DFT results

## N replacing Ge near the interface of GeO$_2$ on Ge(001), in the germanium, 4.0 Å away from interface 1
HISS results
remark: one site in one model; one charge is only metastable; the same calculation in HSE06 missed its lab check
+1/0 CTL with respect to the VBM of Ge: -0.31 eV

## an O vacancy with added 2 F near the interface of HfO2 on Ge(001), 0.4 Å into the amorphous HfO2 from interface 1, the upper (001) face of Ge against HfO2
HISS results
remark: one site in one model; one charge is only metastable; includes a wider rearrangement of the stack; the same calculation in HSE06 missed its lab check
0/-1 CTL with respect to the VBM of Ge: 1.29 eV
0/-2 CTL with respect to the VBM of Ge: 1.09 eV